When a Zn atom (bonded to 4 O; 3.77 Å from the defect) at an O vacancy holding one H (charge -1; as H on metal; the missing O was bonded to 3 In; nearest metals In at 1.9 Å, In at 2.0 Å, In at 2.2 Å, Zn at 3.0 Å and In at 3.1 Å) in amorphous InGaZnO4 (a-InGaZnO4) is calculated with LAK on r2SCAN geometries (remark: such values missed their lab check; a learned potential made the glass; it may ionize in a larger cell; metals trap two of the electrons, and in HSE06 such forms are almost never as stable as charge +1; the sign means little, as η is near 1), the ⁶⁷Zn quadrupole coupling C_Q (eQV_zz/h) is -16.7 MHz.